Q: What does transition-state theory on optB88-vdW//r2SCAN+rVV10 (no better than guessing on published processes) give for the initial uptake of (cyclopentadienyl)tris(dimethylamido)hafnium after the inhibitor bis(dimethylamino)dimethylsilane (100 Pa; a layer with a one-molecule gap in each cell wherever it stays) on pristine Cu(111) compared to a-SiO2 with a surface OH density of 4.1 per nm² (precursor gas at 10 Pa) (remark: r2SCAN+rVV10 missed its lab check on sticking probabilities; first steps on ideal surfaces, not a film's selectivity; one patch of a glass that a learned potential made; the slab has a lower form; this approach missed its lab check on selectivity; uptake on Cu(111) may be too high; uptake on SiO2 may be too high)?
A: The log10 of the uptake rate ratio of Cu(111) to SiO2 at 150 °C is -0.1, the log10 of the uptake rate ratio of Cu(111) to SiO2 at 250 °C is -0.8 and the log10 of the uptake rate ratio of Cu(111) to SiO2 at 350 °C is -1.5.